Compound, System, Method, Remark, Result
"NH2/NH-terminated amorphous Si3N4 (4.3 NH2/nm², 4.3 NH/nm²)", "reaction N-H* + butanal → N-(butanal·H)*, 10 Pa gas pressure, 1.16 nm² cell", transition-state theory on rev-vdW-DF2//r2SCAN+rVV10, "this method missed its lab check on sticking probabilities; includes a surface proton's move; its edge-sharing tetrahedra may be unusually reactive; one patch of a glass that a learned potential made; the product can fall back, so it assumes a further step that takes 1 s; the slab has a lower form; with estimated vibrations", "common logarithm of the net per-site reaction rate in s⁻¹ at 150 °C, competition from other reactions ignored -13.6; common logarithm of the net per-site reaction rate in s⁻¹ at 250 °C, competition from other reactions ignored -13.8; common logarithm of the net per-site reaction rate in s⁻¹ at 350 °C, competition from other reactions ignored -13.9; common logarithm of the net per-site reaction rate in s⁻¹ at 450 °C, competition from other reactions ignored -14.0"
a-SiO2 with a surface OH coverage of 4.1 per nm², "reaction [C4H12NSi]* + Mo(CO)6 → [C4H12NSi]Mo(CO)5* + CO at a full inhibitor layer of bis(dimethylamino)dimethylsilane (bound by SiMe2(NMe2)2 + H* → SiC4H12N* + C2H7N; 2.1 per nm²), 10 Pa gas pressure, 1.45 nm² cell", transition-state theory on r2SCAN+rVV10, not checked against measurements; one patch of a glass that a learned potential made; the slab has a lower form; with estimated vibrations, "common logarithm of the net per-site reaction rate in s⁻¹ at 150 °C, competition from other reactions ignored -13.4; common logarithm of the net per-site reaction rate in s⁻¹ at 250 °C, competition from other reactions ignored -10.8; common logarithm of the net per-site reaction rate in s⁻¹ at 350 °C, competition from other reactions ignored -9.1"